{"compound": "TlSe", "space_group": "P63/mmc", "system": "(10-10) surface, 13.5 Å film", "method": "PBE+D3(BJ)", "remark": "doubtful: it includes the strain energy of another functional's geometry", "surface energy [J/m²]": 0.24}